First-principles data

Task: estimate the RPBE + transition-state theory with r²SCAN vibrations result for substitutional Si on the Zr sublattice paired with a single Zr vacancy in zirconium disilicide (ZrSi2) (Cmcm) (remark: the same calculation in r2SCAN missed its lab check on diffusion in compounds; a lower path may exist).
Answer: log10 of the defect's own diffusion coefficient in cm²/s at 300 °C (along a) -26.6

Q: What does r²SCAN + transition-state theory with r²SCAN vibrations give for substitutional Si on the Y sublattice paired with a single Y vacancy in yttrium monosilicide (YSi) (Cmcm) (remark: this method missed its lab check on diffusion in compounds; a lower path may exist)?
A: The log10 of the defect's own diffusion coefficient in cm²/s at 300 °C (along c) is -16.2.

Task: estimate the PBEsol + transition-state theory with r²SCAN vibrations result for substitutional Al on the Cu sublattice paired with a single Cu vacancy in CuAl (C2/m) (lattice parameter β = 125 deg) (remark: the same calculation in r2SCAN missed its lab check on diffusion in compounds; a lower path may exist).
Answer: log10 of the defect's own diffusion coefficient in cm²/s at 300 °C (along b) -14.3

Task: estimate the r²SCAN + transition-state theory with r²SCAN vibrations result for substitutional Si on the Ta sublattice paired with a single Ta vacancy in tantalum disilicide (TaSi2) (P6_222) (remark: this method missed its lab check on diffusion in compounds; a lower path may exist).
Answer: log10 of the defect's own diffusion coefficient in cm²/s at 300 °C (in the basal plane) -44.5

Task: estimate the r²SCAN + transition-state theory with r²SCAN vibrations result for Ru-Si divacancy in RuSi (Pm-3m) (remark: this method missed its lab check on diffusion in compounds).
Answer: log10 of the defect's own diffusion coefficient in cm²/s at 300 °C -25.3

Task: estimate the RPBE + transition-state theory with r²SCAN vibrations result for paired Os and Al vacancies in Os2Al3 (I4/mmm) (remark: the same calculation in r2SCAN missed its lab check on diffusion in compounds; a lower path may exist; uses lower magnetic states in which it wasn't relaxed; an unusually small prefactor, for which the harmonic approximation is untested).
Answer: log10 of the defect's own diffusion coefficient in cm²/s at 300 °C (in the basal plane) -16.1

Task: estimate the RPBE + transition-state theory with r²SCAN vibrations result for the Al vacancy on Al/Cu-terminated D513 Cu2Al3(11-20) (surface reconstruction not considered) (remark: the same calculation in r2SCAN missed its lab check on pure metals' adatoms; this ideal face wouldn't be stable in equilibrium).
Answer: log10 of the defect's own diffusion coefficient in cm²/s at 300 °C (across [001]) -7.7, log10 of the surface mass-transport diffusivity δD in cm³/s at 100 °C (across [001], stoichiometric crystal) -28.4, log10 of the surface mass-transport diffusivity δD in cm³/s at 300 °C (across [001], stoichiometric crystal) -21.7 and log10 of the surface mass-transport diffusivity δD in cm³/s at 400 °C (across [001], stoichiometric crystal) -19.9

Q: What does RPBE + transition-state theory with r²SCAN vibrations give for a single Si adatom on the Hf/Si-terminated surface of the FeB-type HfSi(110) slab (surface reconstruction not considered) (remark: the same calculation in r2SCAN missed its lab check on pure metals' adatoms; another, rearranged cut of this plane is lower; this ideal face wouldn't be stable in equilibrium)?
A: The log10 of the defect's own diffusion coefficient in cm²/s at 300 °C (across [001]) is -13.0.

Task: estimate the RPBE + transition-state theory with r²SCAN vibrations result for the Au vacancy on Al-terminated fluorite AuAl2(111) (ideal cut, lowest-energy termination) (remark: the same calculation in r2SCAN missed its lab check on pure metals' adatoms; its lowest form is Al vacancy plus Al on Au's site; a lower path may exist; this ideal face wouldn't be stable in equilibrium).
Answer: log10 of the defect's own diffusion coefficient in cm²/s at 300 °C -10.7, log10 of the surface mass-transport diffusivity δD in cm³/s at 100 °C (stoichiometric crystal) -33.0, log10 of the surface mass-transport diffusivity δD in cm³/s at 300 °C (stoichiometric crystal) -23.8 and log10 of the surface mass-transport diffusivity δD in cm³/s at 400 °C (stoichiometric crystal) -21.2

Q: What does r²SCAN + transition-state theory with r²SCAN vibrations give for the Ti vacancy on Si-terminated C54 TiSi2(111) (ideal cut, with a the shortest axis and c the longest) (remark: this method missed its lab check on pure metals' adatoms; a lower path may exist; uses lower magnetic states in which it wasn't relaxed; another, rearranged cut of this plane is lower)?
A: The log10 of the defect's own diffusion coefficient in cm²/s at 300 °C (along [-110]) is -24.6, the log10 of the surface mass-transport diffusivity δD in cm³/s at 100 °C (along [-110], stoichiometric crystal) is -60.4, the log10 of the surface mass-transport diffusivity δD in cm³/s at 300 °C (along [-110], stoichiometric crystal) is -41.6 and the log10 of the surface mass-transport diffusivity δD in cm³/s at 400 °C (along [-110], stoichiometric crystal) is -36.4.

Q: What does RPBE + transition-state theory with r²SCAN vibrations give for atomic platinum adsorbed on the Pt-terminated (101) surface of Pt2Si in the I4/mmm structure (unreconstructed, termination with the lowest surface energy) (remark: the same calculation in r2SCAN missed its lab check on pure metals' adatoms; this ideal face wouldn't be stable in equilibrium)?
A: The log10 of the defect's own diffusion coefficient in cm²/s at 300 °C (across [010]) is -7.6, the log10 of the surface mass-transport diffusivity δD in cm³/s at 100 °C (across [010], stoichiometric crystal) is -32.7, the log10 of the surface mass-transport diffusivity δD in cm³/s at 300 °C (across [010], stoichiometric crystal) is -24.5 and the log10 of the surface mass-transport diffusivity δD in cm³/s at 400 °C (across [010], stoichiometric crystal) is -22.3.

Q: What does r²SCAN + transition-state theory with r²SCAN vibrations give for the Rh atom adsorbed on Si-terminated B20-RhSi(110) (unreconstructed, termination with the lowest surface energy) (remark: this method missed its lab check on pure metals' adatoms; a lower path may exist; uses lower magnetic states in which it wasn't relaxed)?
A: The log10 of the defect's own diffusion coefficient in cm²/s at 300 °C (across [001]) is -13.5, the log10 of the surface mass-transport diffusivity δD in cm³/s at 100 °C (across [001], stoichiometric crystal) is -43.5, the log10 of the surface mass-transport diffusivity δD in cm³/s at 300 °C (across [001], stoichiometric crystal) is -32.1 and the log10 of the surface mass-transport diffusivity δD in cm³/s at 400 °C (across [001], stoichiometric crystal) is -29.0.